First-principles data

[r2SCAN shifted to the HSE06 gap] AgRuO3 (No. 167): theoretical absorption edge offset above E_g = 0.02 eV, photon energy hν at the 10 per micron onset of direct absorption = 1.73 eV, absorption coefficient at 589 nm from direct transitions = 32 per μm, photovoltaic efficiency limit of a 0.5 μm film from direct optical transitions = 29.0 %
[r²SCAN] SrMg2ZnGa (No. 107): average Sr Bader charge = 1.35 e, average Mg Bader charge = 1.28 e, average Zn Bader charge = -1.78 e, average Ga Bader charge = -2.14 e